First-principles data

Q: What does PBE+D3 give for Sb2Te3 in R-3m, no. 166?
A: The lowest zone-center optical phonon frequency (negative if imaginary) is 54.33 cm-1.

Task: estimate the rev-vdW-DF2 result for GeReSe4 in P3m1, no. 156 (pressure: 0.5 GPa).
Answer: mean atomic volume 21.4 Å3/atom

Task: estimate the DFT-PBEsol result for rutile-type RuO2.
Answer: lowest zone-center optical phonon frequency (negative if imaginary) 179.8 cm-1

Task: estimate the DFT-PBE result for SnSi in Pmma, no. 51.
Answer: Hill shear modulus 33.27 GPa and Hill-averaged Young's modulus 82.88 GPa

Task: estimate the DFT-PBE result for AgCu2Sn in Fm-3m, no. 225 (+3% equibiaxial strain in (111)).
Answer: density of states within about 0.2 eV of the Fermi energy 0.240 states/eV per atom, Fermi-surface average of vF 10.91 10⁵ m/s, ΔE vs. the undeformed cell 14.52 meV per atom and average in-plane stress (tensile positive) 4.691 GPa

Q: What does optB86b-vdW give for GeSiO4 in P21?
A: The electron band mass is 0.58 m_e.

Q: What does DFT-PBE give for In5PAs2Sb2 in R3m, no. 160 (-3% equibiaxial strain in (0001))?
A: The ΔE vs. the undeformed cell is 17.55 meV per atom and the average in-plane stress (tensile positive) is -3.080 GPa.

Task: estimate the DFT-HSE06 result for B5AlN6 in R3.
Answer: theoretical Eg 6.57 eV

Q: What does GLLB-SC give for InGa5N6 in Cm, no. 8 (+2% equibiaxial strain in (001))?
A: The electron band mass is 0.14 m_e.

Q: What does MACE-MPA-0+D3(BJ) (machine-learned potential) give for B2AsSb in R3m, no. 160 (uniaxial strain ε = -2% along [0001])?
A: The ΔE vs. the undeformed cell is 3.843 meV per atom and the applied uniaxial stress (σ > 0 for tension) is -3.878 GPa.

Q: What does PW91 give for LiZnAlF6 in P312, no. 149?
A: The theoretical Eg is 5.82 eV.

Task: estimate the DFT-PBEsol result for MgZn4O5 in R3m, no. 160.
Answer: lowest zone-center optical phonon frequency (negative if imaginary) 55.51 cm-1